Computed values

Compound & Symmetry & Functional & Result \\
\hline
HfNiGe2Si2 & C2 & PBEsol & density 7.981 g/cm³; mean distance to the nearest neighbour 2.580 Å; lattice constant a 5.029 Å; lattice constant b 8.150 Å; lattice constant c 5.073 Å; β of the conventional cell 118.6 ° \\
SnIn$_2$Se$_4$ & #119 & r²SCAN & density 5.978 g/cm³; mean distance to the nearest neighbour 2.704 Å; lattice constant a 5.782 Å; lattice constant c 11.04 Å; mean distance from the In site to its 6 nearest neighbours 2.823 Å \\
WRe$_2$ & #164 & PBEsol & density 20.47 g/cm³; mean distance to the nearest neighbour 2.746 Å; lattice constant a 2.772 Å; lattice constant c 13.56 Å; mean distance from the Re site to its 12 nearest neighbours 2.765 Å \\
SbBPAs & #160 & PBEsol & density 4.866 g/cm³; mean distance to the nearest neighbour 2.137 Å; lattice constant a 3.516 Å; lattice constant c 22.80 Å; mean distance from the Sb site to its 4 nearest neighbours 2.779 Å \\